At the LAK on r2SCAN geometries level, an O atom (of a hydroxyl; neighbours Zn at 1.97 Å (which has 5 O), In at 2.31 Å (5 O), In at 2.34 Å (5 O); H at 0.998 Å; 1.0 Å from the defect) at interstitial H (charge +1; as a hydroxyl; nearest metals Zn at 2.3 Å, Zn at 2.3 Å, In at 2.6 Å, In at 2.9 Å and In at 3.0 Å) in amorphous In-Ga-Zn oxide (In:Ga:Zn = 3:1:2) (remark: such values missed their lab check; a learned potential made the glass; the sign means little, as η is near 1) shows a quadrupole coupling C_Q of ¹⁷O of -4.78 MHz and a field-gradient asymmetry η of 1.
According to DFT-r2SCAN, an O atom (bonded to 2 In and 2 Zn; 3.42 Å from the defect) at an O vacancy (charge +2; the missing O was bonded to 1 In and 3 Zn; nearest metals In at 2.1 Å, Zn at 2.3 Å, Zn at 2.7 Å, Zn at 3.1 Å and Zn at 3.2 Å) in amorphous In-Zn mixed oxide with a molar In-to-Zn ratio of 1:3 (remark: such values missed their lab check; a learned potential made the glass) has a quadrupole coupling C_Q of ¹⁷O of -1.64 MHz and a field-gradient asymmetry η of 0.75.
At the LAK on r2SCAN geometries level, an O atom (bonded to 3 In; 2.86 Å from the defect) at interstitial H (charge -1; as H on metal; nearest metals In at 1.8 Å, In at 2.0 Å, In at 2.8 Å, In at 3.2 Å and In at 3.3 Å) in amorphous In2O3 (remark: such values missed their lab check; a learned potential made the glass; usually not the lowest form at this charge; the sign means little, as η is near 1) shows a quadrupole coupling C_Q of ¹⁷O of 5.50 MHz.
At the HSE06 on r2SCAN geometries level, an O atom (bonded to 2 In and 2 Zn at 1.94 to 2.32 Å) (the lower in coupling of 2 such) in amorphous In-Ga-Zn-O (In:Ga:Zn = 2:1:3) (quenched structure 2, no defects) (remark: such values missed their lab check; a learned potential made the glass) shows a quadrupole coupling C_Q of ¹⁷O of -2.02 MHz.
At the DFT-r2SCAN level, an O atom (of a hydroxyl; neighbours In at 2.11 Å (which has 6 O), In at 2.14 Å (6 O); H at 0.983 Å; 0.98 Å from the defect) at interstitial H (charge -1; as a hydroxyl; nearest metals In at 2.6 Å, Ga at 2.7 Å, In at 2.7 Å, In at 3.1 Å and Zn at 3.2 Å) in amorphous In-Ga-Zn-O (In:Ga:Zn = 10:1:1) (remark: such values missed their lab check; a learned potential made the glass; metals trap two of the electrons, and in HSE06 such forms are almost never as stable as charge +1; includes a lasting rearrangement of the glass) shows a quadrupole coupling C_Q of ¹⁷O of -6.03 MHz and a field-gradient asymmetry η of 0.75.
According to HSE06 on r2SCAN geometries, an O atom (bonded to 2 In and 2 Zn; 3.61 Å from the defect) at interstitial H (charge -1; as a hydroxyl; nearest metals Zn at 2.5 Å, Ga at 2.5 Å, In at 2.8 Å, Zn at 2.8 Å and In at 3.0 Å) in amorphous In-Ga-Zn-O (In:Ga:Zn = 2:2:1) (remark: such values missed their lab check; a learned potential made the glass; metals trap two of the electrons, and in HSE06 such forms are almost never as stable as charge +1) has a quadrupole coupling C_Q of ¹⁷O of 1.98 MHz.
At the r2SCAN with semicore states level, an O atom (bonded to 3 Ga at 1.85 to 1.99 Å) (the lower in coupling of 2 such) in glassy Ga<sub>2</sub>O<sub>3</sub> (quenched structure 3, no defects) (remark: such values missed their lab check; a learned potential made the glass; the sign means little, as η is near 1) shows a quadrupole coupling C_Q of ¹⁷O of -4.89 MHz.
At the LAK on r2SCAN geometries level, an O atom (bonded to 1 Ga and 3 Zn; 3.81 Å from the defect) at interstitial H (charge -1; as H on metal; nearest metals Ga at 1.6 Å, Ga at 2.4 Å, Ga at 2.9 Å, Ga at 3.0 Å and Zn at 3.1 Å) in amorphous Ga-Zn mixed oxide with a molar Ga-to-Zn ratio of 5:1 (remark: such values missed their lab check; a learned potential made the glass; usually not the lowest form at this charge) shows a quadrupole coupling C_Q of ¹⁷O of 2.79 MHz.
According to HSE06 on r2SCAN geometries, an O atom (bonded to 1 In, 1 Ga and 2 Zn; 2.64 Å from the defect) at an O vacancy holding one H (charge +1; as H on metal; the missing O was bonded to 1 Ga and 3 Zn; nearest metals Ga at 1.9 Å, Zn at 2.1 Å, Zn at 2.7 Å, Zn at 3.3 Å and Zn at 3.4 Å) in amorphous InGaZnO4 of low density (5.53 g/cm³) (remark: such values missed their lab check; a learned potential made the glass) has a quadrupole coupling C_Q of ¹⁷O of 1.72 MHz.
At the HSE06 on r2SCAN geometries level, an O atom (bonded to 2 In and 1 Ga; 3.15 Å from the defect) at an O vacancy (charge +2; the missing O was bonded to 2 In and 1 Ga; nearest metals In at 2.1 Å, In at 2.4 Å, Ga at 2.6 Å, Ga at 3.6 Å and In at 3.7 Å) in amorphous In-Ga mixed oxide with a molar In-to-Ga ratio of 1:1 (remark: such values missed their lab check; a learned potential made the glass; includes a lasting rearrangement of the glass) shows a quadrupole coupling C_Q of ¹⁷O of 5.61 MHz.
At the r2SCAN with semicore states level, an O atom (bonded to 1 In and 3 Zn at 1.92 to 2.11 Å) in amorphous In-Zn oxide (In:Zn = 1:5) (defect-free, quenched sample 1) (remark: such values missed their lab check; a learned potential made the glass) shows a quadrupole coupling C_Q of ¹⁷O of -1.93 MHz.
According to r2SCAN with semicore states, an O atom (bonded to 1 In, 1 Ga and 2 Zn at 1.89 to 2.25 Å) in amorphous In-Ga-Zn-O (In:Ga:Zn = 4:2:3) (quenched structure 6, no defects) (remark: such values missed their lab check; a learned potential made the glass) has a quadrupole coupling C_Q of ¹⁷O of 3.83 MHz.
At the LAK on r2SCAN geometries level, an O atom (bonded to 2 In and 1 Ga at 1.88 to 2.19 Å) in amorphous In-Ga-Zn oxide (In:Ga:Zn = 3:1:1) (defect-free, quenched sample 3) (remark: such values missed their lab check; a learned potential made the glass; the sign means little, as η is near 1) shows a quadrupole coupling C_Q of ¹⁷O of -2.99 MHz.
At the LAK on r2SCAN geometries level, an O atom (bonded to 2 In and 2 Zn; 2.46 Å from the defect) at interstitial H (charge -1; as H on metal; nearest metals Zn at 1.6 Å, In at 2.0 Å, Zn at 2.3 Å, Zn at 2.8 Å and In at 3.3 Å) in amorphous In-Zn mixed oxide with a molar In-to-Zn ratio of 1:2 (remark: such values missed their lab check; a learned potential made the glass; usually not the lowest form at this charge) shows a quadrupole coupling C_Q of ¹⁷O of 1.67 MHz.
According to HSE06 on r2SCAN geometries, an O atom (bonded to 1 In, 1 Ga and 1 Zn; 2.68 Å from the defect) at an O vacancy holding one H (charge +1; as H on metal; the missing O was bonded to 3 In and 1 Zn; nearest metals Zn at 1.8 Å, In at 2.2 Å, In at 2.4 Å, In at 2.6 Å and In at 3.2 Å) in amorphous In-Ga-Zn-O (In:Ga:Zn = 2:1:2) (remark: such values missed their lab check; a learned potential made the glass) has a quadrupole coupling C_Q of ¹⁷O of 5.17 MHz.
According to DFT-r2SCAN, an O atom (bonded to 2 Ga and 2 Zn at 1.84 to 2.16 Å) in amorphous In-Ga-Zn-O (In:Ga:Zn = 1:3:2) (quenched structure 4, no defects) (remark: such values missed their lab check; a learned potential made the glass; the sign means little, as η is near 1) has a quadrupole coupling C_Q of ¹⁷O of -2.87 MHz and a field-gradient asymmetry η of 0.97.
According to HSE06 on r2SCAN geometries, an O atom (bonded to 1 In and 2 Zn; 3.10 Å from the defect) at an O vacancy holding two H (charge 0; as two H on metals; the missing O was bonded to 2 In and 2 Zn; nearest metals Zn at 1.8 Å, In at 2.2 Å, In at 2.4 Å, Zn at 3.0 Å and Ga at 3.4 Å) in amorphous In-Ga-Zn oxide (In:Ga:Zn = 1:1:2) (remark: such values missed their lab check; a learned potential made the glass) has a quadrupole coupling C_Q of ¹⁷O of 4.81 MHz.
At the HSE06 on r2SCAN geometries level, an O atom (bonded to 4 In; 3.13 Å from the defect) at an O vacancy holding one H (charge +1; as H on metal; the missing O was bonded to 4 In and 1 Zn; nearest metals Zn at 1.9 Å, In at 2.4 Å, In at 2.6 Å, In at 2.8 Å and In at 2.8 Å) in amorphous In-Zn mixed oxide with a molar In-to-Zn ratio of 5:1 (remark: such values missed their lab check; a learned potential made the glass) shows a quadrupole coupling C_Q of ¹⁷O of 1.52 MHz.
At the LAK on r2SCAN geometries level, an O atom (bonded to 3 In and 1 Zn; 3.97 Å from the defect) at interstitial H (charge -1; as a hydroxyl; nearest metals Zn at 2.3 Å, In at 2.5 Å, In at 2.6 Å, In at 2.6 Å and In at 2.8 Å) in amorphous In-Ga-Zn-O (In:Ga:Zn = 4:1:1) (remark: such values missed their lab check; a learned potential made the glass; it may ionize in a larger cell; metals trap two of the electrons, and in HSE06 such forms are almost never as stable as charge +1) shows a quadrupole coupling C_Q of ¹⁷O of 3.93 MHz.
According to LAK on r2SCAN geometries, an O atom (bonded to 4 Zn at 1.95 to 2.08 Å) in amorphous In-Ga-Zn oxide (In:Ga:Zn = 5:1:6) (defect-free, quenched sample 4) (remark: such values missed their lab check; a learned potential made the glass) has a quadrupole coupling C_Q of ¹⁷O of -2.73 MHz.
At the DFT-r2SCAN level, an O atom (bonded to 3 In and 1 Ga; to 2 In and 1 Ga without the defect; 3.71 Å from the defect) at an O vacancy (charge +2; the missing O was bonded to 1 In, 1 Ga and 2 Zn; nearest metals Zn at 1.9 Å, In at 2.4 Å, Zn at 2.8 Å, Ga at 2.8 Å and Ga at 3.6 Å) in amorphous In-Ga-Zn-O (In:Ga:Zn = 2:1:1) (remark: such values missed their lab check; a learned potential made the glass; includes a lasting rearrangement of the glass) shows a quadrupole coupling C_Q of ¹⁷O of -4.11 MHz and a field-gradient asymmetry η of 0.70.
At the HSE06 on r2SCAN geometries level, an O atom (bonded to 3 Ga; 3.02 Å from the defect) at an O vacancy holding one H (charge +1; as H on metal; the missing O was bonded to 1 In and 2 Ga; nearest metals Ga at 1.9 Å, Ga at 2.0 Å, In at 2.3 Å, In at 3.3 Å and Ga at 3.5 Å) in amorphous In-Ga mixed oxide with a molar In-to-Ga ratio of 1:2 (remark: such values missed their lab check; a learned potential made the glass) shows a quadrupole coupling C_Q of ¹⁷O of 6.52 MHz.
At the LAK on r2SCAN geometries level, an O atom (bonded to 1 In, 1 Ga and 1 Zn; 2.18 Å from the defect) at interstitial H (charge +1; as a hydroxyl; nearest metals Zn at 2.5 Å, Zn at 2.5 Å, Zn at 2.5 Å, In at 2.6 Å and Zn at 3.1 Å) in amorphous In-Ga-Zn-O (In:Ga:Zn = 1:3:6) (remark: such values missed their lab check; a learned potential made the glass) shows a quadrupole coupling C_Q of ¹⁷O of 5.11 MHz.
At the LAK on r2SCAN geometries level, an O atom (bonded to 1 In and 2 Ga at 1.80 to 2.12 Å) in amorphous In-Ga-Zn-O (In:Ga:Zn = 1:2:1) (quenched structure 2, no defects) (remark: such values missed their lab check; a learned potential made the glass) shows a quadrupole coupling C_Q of ¹⁷O of 3.97 MHz.
At the HSE06 on r2SCAN geometries level, an O atom (bonded to 3 In and 1 Zn; 3.37 Å from the defect) at an O vacancy (charge 0; the missing O was bonded to 4 In; nearest metals In at 1.9 Å, In at 2.1 Å, In at 2.2 Å, In at 2.4 Å and Zn at 3.5 Å) in amorphous In-Zn mixed oxide with a molar In-to-Zn ratio of 1:1 (remark: such values missed their lab check; a learned potential made the glass; it may ionize in a larger cell) shows a quadrupole coupling C_Q of ¹⁷O of -3.29 MHz.
According to HSE06 on r2SCAN geometries, an O atom (bonded to 2 In and 1 Ga; 3.62 Å from the defect) at interstitial H (charge +1; as a hydroxyl; nearest metals In at 2.5 Å, In at 2.7 Å, In at 2.7 Å, In at 2.9 Å and Ga at 2.9 Å) in amorphous In-Ga-Zn-O (In:Ga:Zn = 3:2:1) (remark: such values missed their lab check; a learned potential made the glass) has a quadrupole coupling C_Q of ¹⁷O of 3.50 MHz.
According to DFT-r2SCAN, an O atom (bonded to 3 Ga; 2.81 Å from the defect) at interstitial H (charge -1; as H on metal; nearest metals Ga at 1.5 Å, Ga at 2.5 Å, In at 2.5 Å, Ga at 3.0 Å and Ga at 3.2 Å) in amorphous In-Ga mixed oxide with a molar In-to-Ga ratio of 1:5 (remark: such values missed their lab check; a learned potential made the glass; usually not the lowest form at this charge; includes a lasting rearrangement of the glass) has a quadrupole coupling C_Q of ¹⁷O of 6.10 MHz and a field-gradient asymmetry η of 0.41.